Compound; Method; Remark; Density [g/cm³]; Young's modulus [GPa]; Mean coordination of the cations; Mean bond length [Å]; Formation energy [eV/atom]
amorphous (HfO₂)₀.₆₉₁(SiO₂)₀.₁₄₄(BaO)₀.₁₃₄(Al₂O₃)₀.₀₃₁; r²SCAN+rVV10; a learned potential made the glass; 7.403; 109; 6.00; 2.166; -3.56
amorphous (SiO₂)₀.₇₅₃(B₂O₃)₀.₁₇₆(GeO₂)₀.₀₇₁; r²SCAN+rVV10; a learned potential made the glass; 2.182; 49.9; 3.71; 1.566; -2.76
amorphous Al66Hf25Mg9 oxide; r²SCAN+rVV10; a learned potential made the glass; 5.109; 148; 5.03; 1.917; -3.33
amorphous (Al₂O₃)₀.₆₈₅(La₂O₃)₀.₁₆₇(HfO₂)₀.₁₄₈; r²SCAN+rVV10; a learned potential made the glass; 4.554; 130; 5.16; 2.023; -3.39